DFT results

intermediate in the aqueous oxidation of the Ge-Si bond of Ge(SiH3)2(OH)-SiH3 (a cluster model of SiGe) by H2O2 with NH3, 3 further explicit waters, etchant at 1 mol/L, its parts already together, multistep oxidation; at this point: with the bond whole by B3LYP-D4/C-PCM → Ge-Si distance (bond to the leaving group) 2.414 Å